{"formula": "Sr2CdTeO6", "sg": "C2/m", "case": "(010) surface, 11.5 Å film", "xc": "r2SCAN", "ionization potential [eV]": 6.31}
{"formula": "Co7RhZn4B4", "sg": "P1", "xc": "HSE06", "calculated band gap [eV]": 0.00}
{"formula": "YCu₃P₂ (112̄0)", "sg": "P3̄m1, no. 164", "case": "7.9 Å thin film", "xc": "HSE06", "remark": "doubtful", "calculated band gap [eV]": 0.21}
{"formula": "YInSe3", "sg": "P3m1", "case": "sheet, 3 layers", "xc": "rVV10", "cleavage energy [J/m²]": 0.56}
{"formula": "CaPtGeSi₂", "sg": "I4mm, no. 107", "xc": "PBEsol", "density of states within about 0.2 eV of the Fermi level [states/eV per atom]": 0.268, "shear modulus (Hill average) [GPa]": 39.80, "Young's modulus (Hill average) [GPa]": 106.0, "elastic constant C11 [GPa]": 146.7, "elastic constant C12 [GPa]": 73.19, "elastic constant C13 [GPa]": 83.06}
{"formula": "Mn₂CoAl", "sg": "F4̄3m, no. 216", "xc": "optB88-vdW", "remark": "doubtful: the moment doesn't fit the electron count, so bands are partly filled on this k-mesh", "largest spin moment on one atom [μB]": 3.020}
{"formula": "BaMgZn₂Ga₂", "sg": "P3̄m1, no. 164", "case": "aluminum on the zinc site (Al_Zn), 1/18 substitution", "xc": "TASK", "density of states within about 0.4 eV of the Fermi level [states/eV per atom]": 0.373}
{"formula": "Y₂CoZn", "sg": "P4/mmm, no. 123", "case": "neutral zinc vacancy (V_Zn), cell size N_atoms = 32", "xc": "r2SCAN", "density of states within about 0.4 eV of the Fermi level [states/eV per atom]": 0.622, "spin polarisation near the Fermi level [%]": 5.38, "net spin moment of the cell [μB]": 6.406, "largest spin moment on one atom [μB]": 1.552}